Calculations on cubic Co4NbTi [F-43m] with DFT (PBEsol) yield an electronic density of states near the Fermi level (within about 0.4 eV) of 1.457 states/eV per atom and a spin polarization near the Fermi level of -8.19 %.